Formula, Symmetry, Case, Functional, Remark, Result
PtHfS2Se2, Pm, -, rev-vdW-DF2, without LO-TO splitting, top zone-centre optical mode 323 cm^-1
As2Se3, -, "neutral Se-on-As antisite (SeAs) (6-fold site) in a sheet, 30-site supercell", DFT-PBE, -, thickness between the outermost atoms 5.744 Å; mean radial shift ⟨Δr⟩ of the defect's first neighbours (negative if inward) 0.018 Å; maximum host-atom displacement Δr_max 0.095 Å
LiCu3, I4/mmm, "(100) surface, 9.1 Å film", PBEsol+D3(BJ), doubtful: it includes the strain energy of another functional's geometry, surface energy σ 2.04 J/m2
InZn2CuSe4, I-42m, "neutral vacant Se site (VSe), vs. pure elements, 32 atoms/cell", DFT-PBEsol, -, formation energy 2.57 eV
Nb3CN2, P-6m2, "neutral N vacancy, 24-atom cell", DFT-PBE, -, mean radial shift ⟨Δr⟩ of the defect's first neighbours (negative if inward) 0.026 Å; maximum host-atom displacement Δr_max 0.026 Å
Zn3Mg2O5, Cm, "Ga at the Zn position (GaZn) (site 2 of 3), site fraction 1/9", SCAN, doubtful: it includes the strain energy of another functional's geometry, substitutional energy 0.34 eV
Fe2S3(0001) surface, R-3c, 9.1 Å thin film, r2SCAN+rVV10, doubtful: it includes the strain energy of another functional's geometry, surface energy σ 1.57 J/m2
CrAsS4, -, two-dimensional structure, DFT-PBE, not the ground state, max. atomic spin moment ms 2.632 μB
CdLi5NaBr8, Immm, -, PBE+D3(BJ), doubtful: it includes the strain energy of another functional's geometry, ΔE_mix vs. Fm-3m Na6CdBr8 and Fm-3m Li6CdBr8 7.484 meV per atom
NiCoRuGe6(110) surface, Imm2, 6.6 Å thin film, rev-vdW-DF2, doubtful, density of states within about 0.2 eV of the Fermi energy 0.432 states/eV per atom
alpha-ThSi2-type LaSi2, I41/amd, "(100) surface, 6.4 Å film", DFT-PBEsol, -, surface energy σ 1.17 J/m2
In2Ni, I4/mcm, -, DFT-PBEsol, doubtful, density of states within about 0.2 eV of the Fermi energy 0.468 states/eV per atom